hexagonal AcPt$_{2}$In (P6$_{3}$/mmc), neutral missing platinum atom (V$_\text{Pt}$), under platinum-rich conditions
functional: r2SCAN
defect formation enthalpy ΔH$_{f}$: 1.3 eV

(10$\bar{2}$) triclinic Bi$_{3}$TeS$_{6}$ surface (P$\bar{1}$)
functional: r2SCAN+rVV10
surface energy: 0.3 J/m2